compound & symmetry & method & result \\
\hline
FeIrO₄ & Cmmm & r2SCAN+U & crystallographic density Dx 8.14 g cm⁻³; decomposition energy ΔEd (compound minus competing phases) -7 meV per atom; electronic density of states at the Fermi level N(EF) 0.10 per eV per atom \\
K₂MgF₄ & I4/mmm & r2SCAN meta-GGA & shear modulus μ 28 GPa; modulus of elasticity in tension 72 GPa \\
Cu₄Mo₅O₁₇ & P1̄ & HSE06 hybrid DFT & calculated electronic band gap 1.67 eV \\
Li3TaO4 & P2/c & HSE06 hybrid DFT & net magnetic moment μ 0.00 Bohr magnetons per atom \\
RhPt₃ & I4/mmm & r2SCAN meta-GGA & net magnetic moment μ 0.51 Bohr magnetons per atom \\
PdNb₃S₆ & P6₃22 & r2SCAN meta-GGA & K0 82 GPa \\
Mg₄Rh₃Au(116) surface & I4/mmm & r2SCAN meta-GGA & work function Φ 4.06 eV \\
AgIn₃As₂Te₂ & P4̄m2 & r2SCAN+rVV10 & crystallographic density Dx 5.80 g cm⁻³; decomposition energy ΔEd (compound minus competing phases) 10 meV per atom; crystal binding energy relative to isolated atoms 3.11 eV atom⁻¹ \\
Ti3TlC2 & P63/mmc & r2SCAN meta-GGA & average volume per atom 13.5 Å³ per atom \\
W₂Al(103) surface & I4/mmm & r2SCAN meta-GGA & work function Φ 4.66 eV \\
niningerite (magnesium sulfide) & - & G₀W₀@HSE06 & min. Eg^dir (G0W0, HSE06 start) 5.84 eV; smallest vertical gap relative to the band gap Eg, both from HSE06-based G₀W₀ 0.88 eV \\
Ca₄ZrN₄(011) surface & P1̄ & r2SCAN+rVV10 & E_surf 1.30 J/m^2 \\
SbTeSe & C2/m & r2SCAN+rVV10 & shear modulus μ 13 GPa; modulus of elasticity in tension 34 GPa \\
Mg₃MnTe₄ & Pmn2₁ & r2SCAN meta-GGA & site magnetic moment (max.) 4.43 μB; spontaneous magnetization 0.00 T; E(lowest non-FM order) − E(FM) -1 meV per magnetic atom \\
Mg₂Sn₂AsP₃ & C2 & r2SCAN+rVV10 & E_form -0.40 eV atom⁻¹ \\
Ga₃AlSb₄ & P4̄3m & r2SCAN+rVV10 & K0 56 GPa \\